Formula, Symmetry, System, Theory, Remark, Formation energy [eV]
Hf6ZrC3N4, C2/m, "neutral C interstitial, 42-atom cell, from the pure elements", mBEEF, doubtful: it includes the strain energy of another functional's geometry, 4.4
trigonal MgLaNi2Si2, P-3m1, "neutral Si vacancy (VSi), 24-atom cell, from the pure elements", HSE06, doubtful: it includes the strain energy of another functional's geometry, 1.9
monoclinic Gd2Si2O7, C2/m, "neutral O vacancy (VO) (site 3 of 3), 33-atom cell, from the pure elements", SevenNet-l3i5+D3(BJ) (machine-learned potential), -, 6.1
GaAl6P2As5, Imm2, "neutral As vacancy (site 1 of 5), 28-atom cell, from the pure elements", MACE-MPA-0 (machine-learned potential), -, 3.3
U2AsN2, P-3m1, "neutral U vacancy, 30-atom cell, from the pure elements", r2SCAN, -, 6.1
tetragonal MgZn4Se5, I-4, "neutral Se vacancy (VSe) (next to 1 Mg and 3 Zn), 30-atom cell, from the pure elements", MACE-MPA-0+D3(BJ) (machine-learned potential), -, 3.7
tetragonal La5Ga2Sn, I4/mcm, "neutral antisite Ga on the Sn sublattice (GaSn), 32-atom cell, from the pure elements", SevenNet-0 (machine-learned potential), -, 0.9
tetragonal La2Ru3CoGa4, P-4m2, "neutral Ru vacancy (VRu) (site 1 of 3), 30-atom cell, from the pure elements", r2SCAN+rVV10, -, 0.4
triclinic HfZrTiPdNi3As4, P1, "neutral Ni vacancy (VNi) (4-fold site), 33-atom cell, from the pure elements", TM, doubtful: it includes the strain energy of another functional's geometry, 1.4
monoclinic Nb6Si5, C2/c, "neutral Si vacancy (VSi) (next to 8 Nb and 2 Si), 44-atom cell, Si-rich", HSE06, doubtful: it includes the strain energy of another functional's geometry, 3.0
NbBSe, R-3m, "neutral Se vacancy, 24-atom cell, from the pure elements", LDA, doubtful: it includes the strain energy of another functional's geometry, 2.6
Ta3MoAsP3, Amm2, "neutral Ta vacancy (next to 2 As and 4 P), 24-atom cell, from the pure elements", r2SCAN+SOC, doubtful: it includes the strain energy of another functional's geometry, 3.6
Pb4Cd3S5Te2, P1, "neutral Cd vacancy (site 3 of 3), 28-atom cell, from the pure elements", PBEsol, -, 1.8
monoclinic H3CuZnO3Cl, P21/m, "neutral interstitial H (H_i), 36-atom cell, from the pure elements", PBEsol, doubtful, 0.0
monoclinic Ca3La3Pd4, C2, "neutral antisite La on the Pd sublattice (LaPd) (site 3 of 3), 30-atom cell, from the pure elements", r2SCAN, -, 2.9
tetragonal Ca8Pt5Au, I-4, "neutral Ca vacancy (VCa) (site 1 of 2), 28-atom cell, from the pure elements", r2SCAN, -, 1.7
monoclinic Sn2Ge3Te5, Cm, "neutral interstitial Cu atom (Cu_i), 40-atom cell, from the pure elements", HSE06, doubtful: it includes the strain energy of another functional's geometry, 1.2
monoclinic TaWMoSe6, Cm, "neutral Se vacancy (VSe) (site 4 of 6), 27-atom cell, from the pure elements", r2SCAN, doubtful: it includes the strain energy of another functional's geometry, 3.0
Pd8Zn2As, Immm, "neutral Pd vacancy (next to 8 Pd and 4 Zn), 33-atom cell, from the pure elements", PBEsol, -, 0.8
cubic RhAuCuZn, F-43m, "neutral antisite Au on the Cu sublattice (AuCu), 32-atom cell, from the pure elements", r2SCAN+D3(BJ), -, 0.7
orthorhombic TaNb2WSe8, Pmm2, "neutral Nb vacancy (VNb) (site 1 of 2), 48-atom cell, from the pure elements", r2SCAN+D3(BJ), -, 4.7
tetragonal RuRhCo, I4mm, "neutral antisite Co on the Rh sublattice (CoRh), 27-atom cell, from the pure elements", r2SCAN+rVV10, doubtful: it includes the strain energy of another functional's geometry, 0.5
tetragonal ScRuGa5, P4/mmm, "neutral interstitial O atom (O_i), 28-atom cell, from the pure elements", r2SCAN, -, -2.4
monoclinic CdHg5STe5, Cm, "neutral Te vacancy (VTe) (site 3 of 5), 36-atom cell, from the pure elements", PBEsol, -, 1.6